Calculated properties

We ran r2SCAN+rVV10 on the reaction Si-O + HBr → Si-Br + H-O of one molecule with one Si-O bond in amorphous SiO2 (at one 1.63 Å bond picked for a low transition state, with the attacked Si bonded to 4 O, and the leaving O to 2 Si at an angle of 122° to the bond, at the transition state) (remark: a learned potential made the glass) and found that its distance from the attacked Si to the leaving O is 2.28 Å, its distance from the attacked Si to the molecule's Br is 2.34 Å, its distance from the molecule's Br to the transferred H is 2.43 Å and its distance from the leaving O to the transferred H is 0.98 Å.
We ran r2SCAN+rVV10 on the reaction Si-O + HF → Si-F + H-O of one molecule with one Si-O bond in a-Hf2Si2O5N2 (at one 1.6 Å bond picked for a low transition state, with the attacked Si bonded to 3 O and 1 N, and the leaving O to 1 Si and 1 Hf at an angle of 137° to the bond, in the product) (remark: a learned potential made the glass; other bonds change too; the attacked bond doesn't fully break) and found that its distance from the attacked Si to the leaving O is 1.75 Å, its distance from the attacked Si to the molecule's F is 1.78 Å, its distance from the molecule's F to the transferred H is 3.19 Å and its distance from the leaving O to the transferred H is 0.98 Å.
When the reaction Si-OH + NH3 → Si-NH2 + H2O of one molecule with one Si-OH bond in amorphous Si36O75H6 cell representing SiO2 with one OH per six silicon atoms (at one 1.61 Å bond picked for a low transition state, with the attacked Si bonded to 4 O, and the leaving O to 1 H and 1 Si at an angle of 125° to the bond, with the molecule beside it, before it reacts) is calculated with r2SCAN+rVV10 (remark: the glass is a bond-switching model; other bonds change too), the distance from the attacked Si to the leaving O is 1.62 Å, the distance from the attacked Si to the molecule's N is 4.47 Å, the distance from the molecule's N to the transferred H is 1.02 Å and the distance from the leaving O to the transferred H is 4.04 Å.
When the reaction Si-O + NH3 → Si-NH2 + H-O of one molecule with one Si-O bond in a-Si2N2O (at one 1.67 Å bond picked for a low product, with the attacked Si bonded to 2 O and 2 N, and the leaving O to 2 Si at an angle of 89° to the bond, with the molecule beside it, before it reacts) is calculated with r2SCAN+rVV10 (remark: a learned potential made the glass), the distance from the attacked Si to the leaving O is 1.68 Å, the distance from the attacked Si to the molecule's N is 1.94 Å, the distance from the molecule's N to the transferred H is 1.03 Å and the distance from the leaving O to the transferred H is 2.78 Å.
We ran r2SCAN+rVV10 on the reaction Si-O + HF → Si-F + H-O of one molecule with one Si-O bond in Si30B8O72 model of borosilicate glass with four B for every 15 Si (at one 1.62 Å bond picked for a low transition state, with the attacked Si bonded to 4 O, and the leaving O to 2 Si at an angle of 130° to the bond, with the molecule beside it, before it reacts) (remark: the glass is a bond-switching model) and found that its distance from the attacked Si to the leaving O is 1.62 Å, its distance from the attacked Si to the molecule's F is 3.12 Å, its distance from the molecule's F to the transferred H is 0.96 Å and its distance from the leaving O to the transferred H is 3.33 Å.
When the reaction Si-O + HBr → Si-Br + H-O of one molecule with one Si-O bond in porous low-k organosilicate glass (SiCOH) with two methyl groups per three Si atoms (simulated as Si27C18O45H54) (at one 1.63 Å bond picked for a low product, with the attacked Si bonded to 3 O and 1 C, and the leaving O to 2 Si at an angle of 151° to the bond, with the molecule beside it, before it reacts) is calculated with r2SCAN+rVV10 (remark: the glass is a bond-switching model), the distance from the attacked Si to the leaving O is 1.65 Å, the distance from the attacked Si to the molecule's Br is 4.21 Å, the distance from the molecule's Br to the transferred H is 1.45 Å and the distance from the leaving O to the transferred H is 1.88 Å.
We ran r2SCAN+rVV10 on the reaction Si-O + HBr → Si-Br + H-O of one molecule with one Si-O bond in phosphosilicate glass (P/Si molar ratio 0.125, simulated as Si32P4O74) (at one 1.61 Å bond picked as typical, with the attacked Si bonded to 4 O, and the leaving O to 2 Si at an angle of 158° to the bond, in the product) (remark: the glass is a bond-switching model) and found that its distance from the attacked Si to the leaving O is 3.53 Å, its distance from the attacked Si to the molecule's Br is 2.17 Å, its distance from the molecule's Br to the transferred H is 3.28 Å and its distance from the leaving O to the transferred H is 0.97 Å.
We ran r2SCAN+rVV10 on the reaction Si-O + HCl → Si-Cl + H-O of one molecule with one Si-O bond in low-k organosilicate glass (SiCOH) with a 1:1 CH3:Si ratio (Si22C22O33H66 supercell) (at one 1.63 Å bond picked as typical, with the attacked Si bonded to 3 O and 1 C, and the leaving O to 2 Si at an angle of 145° to the bond, with the molecule beside it, before it reacts) (remark: the glass is a bond-switching model) and found that its distance from the attacked Si to the leaving O is 1.63 Å, its distance from the attacked Si to the molecule's Cl is 5.28 Å, its distance from the molecule's Cl to the transferred H is 1.31 Å and its distance from the leaving O to the transferred H is 6.10 Å.
We ran r2SCAN+rVV10 on the reaction Si-O + HF → Si-F + H-O of one molecule with one Si-O bond in a-Al2SiO5 (at one 1.57 Å bond picked for a low transition state, with the attacked Si bonded to 4 O, and the leaving O to 1 Si and 1 Al at an angle of 121° to the bond, with the molecule beside it, before it reacts) (remark: a learned potential made the glass; other bonds change too) and found that its distance from the attacked Si to the leaving O is 1.61 Å, its distance from the attacked Si to the molecule's F is 2.77 Å, its distance from the molecule's F to the transferred H is 1.00 Å and its distance from the leaving O to the transferred H is 1.45 Å.
When the reaction Si-O + HCl → Si-Cl + H-O of one molecule with one Si-O bond in Si30C10O55H30 supercell representing OSG (SiCOH) with 1 terminal methyl per 3 Si (at one 1.62 Å bond picked as typical, with the attacked Si bonded to 4 O, and the leaving O to 2 Si at an angle of 137° to the bond, at the transition state) is calculated with r2SCAN+rVV10 (remark: the glass is a bond-switching model; the highest of 2 saddles; a higher saddle may lie on the way), the distance from the attacked Si to the leaving O is 1.99 Å, the distance from the attacked Si to the molecule's Cl is 2.15 Å, the distance from the molecule's Cl to the transferred H is 2.76 Å and the distance from the leaving O to the transferred H is 0.97 Å.
We ran r2SCAN+rVV10 on the reaction Si-O + NH3 → Si-NH2 + H-O of one molecule with one Si-O bond in Si32C16O48H32 supercell representing OSG (SiCOH) with one CH2 bridge per three oxygen bridges (at one 1.64 Å bond picked as typical, with the attacked Si bonded to 2 O and 2 C, and the leaving O to 2 Si at an angle of 131° to the bond, in the product) (remark: the glass is a bond-switching model; other bonds change too) and found that its distance from the attacked Si to the leaving O is 3.14 Å, its distance from the attacked Si to the molecule's N is 1.80 Å, its distance from the molecule's N to the transferred H is 3.30 Å and its distance from the leaving O to the transferred H is 0.96 Å.